{"formula": "SnSi₃C₂Ge₂", "sg": "Pmm2", "case": "+2.4% biaxial strain in the (100) plane, other dimensions held", "xc": "PBE", "density of states within about 0.2 eV of the Fermi level [states/eV per atom]": 0.231}
{"formula": "Ba2FeTaO6", "sg": "P4/mmm", "case": "+3% shear strain between [001] and [110]", "xc": "LDA", "density of states within about 0.2 eV of the Fermi level [states/eV per atom]": 0.264, "spin polarisation near the Fermi level [%]": -42.24, "largest spin moment on one atom [μB]": 2.729, "energy relative to the unstrained cell [meV/atom]": 3.946, "shear stress [GPa]": 3.316}
{"formula": "WMo", "sg": "Cmmm", "case": "+1.6% uniaxial strain along [001]", "xc": "LDA (VWN)", "density of states within about 0.2 eV of the Fermi level [states/eV per atom]": 0.569, "mean Fermi velocity [10⁵ m/s]": 7.610}
{"formula": "FeCo₂Ni₃", "sg": "P4mm", "xc": "r2SCAN", "density of states within about 0.2 eV of the Fermi level [states/eV per atom]": 0.834, "spin polarisation near the Fermi level [%]": -70.27, "largest spin moment on one atom [μB]": 2.827}